{"compound": "Al,Ti-codoped polar orthorhombic (Pca2_1) HfO2 with Al on 6.25% and Ti on 3.12% of the cation sites and compensating vacancies on 1.56% of the O sites", "system": "mechanically free, single Hf29Al2TiO63 SQS, monodomain, long axis as 1, polarization as 3, sign of P taken from the fluorite reference", "method": "r2SCAN+rVV10", "remark": "not checked against measurements; uncertain, as one strain is very soft", "piezoelectric tensor component d33 [pm/V]": -1.9, "piezoelectric tensor component d31 [pm/V]": -5.4, "piezoelectric tensor component d32 [pm/V]": -2.3, "piezoelectric tensor component d15 [pm/V]": -5.9, "piezoelectric tensor component d24 [pm/V]": 12.1}
{"compound": "ZrO2:Mn (Pca2₁, 3.12% cation-site substitution, 1.56% of O sites vacant for charge balance)", "system": "mechanically free, single Zr31MnO63 SQS, monodomain, long axis as 1, polarization as 3, sign of P taken from the fluorite reference", "method": "LDA", "remark": "not checked against measurements", "piezoelectric tensor component d33 [pm/V]": -3.2, "piezoelectric tensor component d31 [pm/V]": -0.4, "piezoelectric tensor component d32 [pm/V]": -3.2, "piezoelectric tensor component d15 [pm/V]": -1.9, "piezoelectric tensor component d24 [pm/V]": 9.5, "effective piezoelectric coefficient d33,f of a clamped film along c [pm/V]": -4.46}
{"compound": "Mg-Si co-doped wurtzite GaN with 12.5% Mg and 12.5% Si on the cation sites", "system": "single-domain, fully relaxed Ga36Mg6Si6N48 supercell, one special quasi-random structure", "method": "HSE06", "remark": "the same calculation in r2SCAN+rVV10 missed its lab check", "piezoelectric tensor component d33 [pm/V]": 3.1, "piezoelectric tensor component d31 [pm/V]": -1.5, "piezoelectric tensor component d15 [pm/V]": -3.0, "effective piezoelectric coefficient d33,f of a clamped film along c [pm/V]": 2.32}
{"compound": "wz-ZnO with 6.25% of the O sites vacant and no compensating defects", "system": "variable-cell relaxation to zero stress, Zn48O45 supercell, single-domain state", "method": "r2SCAN+rVV10", "remark": "not checked against measurements; may be wrong, to judge by measurements", "piezoelectric tensor component d33 [pm/V]": 11.1, "piezoelectric tensor component d31 [pm/V]": -5.3, "piezoelectric tensor component d15 [pm/V]": -11.0, "effective piezoelectric coefficient d33,f of a clamped film along c [pm/V]": 5.95}